Simulation summary

Within r2SCAN, ThTa₂O₇ (C2/m) is found to have a high-frequency dielectric constant ε∞ of 4.97, an ionic dielectric constant of 25.1, a n of 2.23, a birefringence δ of 0.164, a reflectance in the transparent region below the gap of 0.145 and an optical polarizability of 17.0 Å³ per formula unit.
Within r²SCAN and r²SCAN+rVV10, Ga₅As₃Se₃ (Pmm2) is found to have a high-frequency dielectric constant ε∞ of 8.92, an ionic dielectric constant of 2.83, a n of 2.99, a birefringence δ of 0.044, a reflectance in the transparent region below the gap of 0.248 and an optical polarizability of 45.0 Å³ per formula unit.
Within HSE06, 1:2 ordered perovskite barium calcium tantalate is found to have a high-frequency dielectric constant ε∞ of 4.00, a n of 2.00, a birefringence δ of 0.029, a reflectance in the transparent region below the gap of 0.111 and an optical polarizability of 26.4 Å³ per formula unit.
Föppl-structure lithium peroxide was studied in r2SCAN, where its high-frequency dielectric constant ε∞ equals 2.88, its ionic dielectric constant equals 5.74, its n equals 1.70, its birefringence δ equals 0.303, its reflectance in the transparent region below the gap equals 0.067 and its optical polarizability equals 2.93 Å³ per formula unit.
Within r²SCAN+U and HSE06, tavorite-type basic ferric sulfate (remark: has imaginary modes) is found to have a high-frequency dielectric constant ε∞ of 3.30, a n of 1.82, a birefringence δ of 0.095, a reflectance in the transparent region below the gap of 0.084, an optical polarizability of 8.84 Å³ per formula unit and a wavenumber of the highest-lying longitudinal polar phonon of 3701 cm⁻¹. Experimentally, Fe(SO4)(OH) (phase not stated) has a refractive index of 1.804 (at 589 nm, middle principal value).
calcium ferrite-type CaAl2O4 (Pnma) was studied in r2SCAN, where its high-frequency dielectric constant ε∞ equals 3.34, its ionic dielectric constant equals 7.86, its n equals 1.83, its birefringence δ equals 0.013, its reflectance in the transparent region below the gap equals 0.086 and its optical polarizability equals 6.88 Å³ per formula unit. In experiments on CaAl2O4 (P21/c), the refractive index is 1.643 (at 589 nm, single value) and the size of the birefringence is 0.02 (single crystal, at 589 nm).
La₃O₂F₅ (Pnma) was studied in HSE06, where its high-frequency dielectric constant ε∞ equals 2.94, its n equals 1.71, its birefringence δ equals 0.043, its reflectance in the transparent region below the gap equals 0.069 and its optical polarizability equals 14.5 Å³ per formula unit.
GaAl₃Sb₄ (P-43m) was studied in HSE06, where its high-frequency dielectric constant ε∞ equals 10.8, its n equals 3.28, its birefringence δ equals 0.000, its reflectance in the transparent region below the gap equals 0.284 and its optical polarizability equals 42.4 Å³ per formula unit.
Within r2SCAN, Ba₂(PO₄)I (P2₁/c) is found to have a high-frequency dielectric constant ε∞ of 3.01, an ionic dielectric constant of 4.86, a n of 1.74, a birefringence δ of 0.042, a reflectance in the transparent region below the gap of 0.072 and an optical polarizability of 17.4 Å³ per formula unit.
LaBiSnO6 (P-31c) was studied in r2SCAN, where its high-frequency dielectric constant ε∞ equals 4.13, its ionic dielectric constant equals 10.9, its n equals 2.03, its birefringence δ equals 0.133, its reflectance in the transparent region below the gap equals 0.116 and its optical polarizability equals 16.5 Å³ per formula unit.
Within HSE06, PbCN₂ (lead cyanamide) (Pnma) is found to have a high-frequency dielectric constant ε∞ of 5.52, a n of 2.35, a birefringence δ of 0.640, a reflectance in the transparent region below the gap of 0.162 and an optical polarizability of 8.91 Å³ per formula unit.
Within HSE06, Sr₆TiO₈ (Fm-3m) is found to have a high-frequency dielectric constant ε∞ of 3.37, a n of 1.84, a birefringence δ of 0.000, a reflectance in the transparent region below the gap of 0.087 and an optical polarizability of 26.5 Å³ per formula unit.
PbAl2S4 (Cccm) was studied in r2SCAN, where its high-frequency dielectric constant ε∞ equals 5.93, its ionic dielectric constant equals 29.6, its n equals 2.43, its birefringence δ equals 0.149, its reflectance in the transparent region below the gap equals 0.174 and its optical polarizability equals 24.3 Å³ per formula unit.
Within HSE06, BaTb₂NiO₅ (Immm) is found to have a high-frequency dielectric constant ε∞ of 4.15, a n of 2.04, a birefringence δ of 0.037, a reflectance in the transparent region below the gap of 0.117 and an optical polarizability of 15.2 Å³ per formula unit.
YScCF₂ (P3m1) was studied in HSE06, where its high-frequency dielectric constant ε∞ equals 5.82, its n equals 2.41, its birefringence δ equals 0.640, its reflectance in the transparent region below the gap equals 0.171 and its optical polarizability equals 9.79 Å³ per formula unit.
SrGeTeO₆ (P-31c) was studied in r2SCAN, where its high-frequency dielectric constant ε∞ equals 3.22, its ionic dielectric constant equals 5.83, its n equals 1.80, its birefringence δ equals 0.155, its reflectance in the transparent region below the gap equals 0.081 and its optical polarizability equals 12.4 Å³ per formula unit.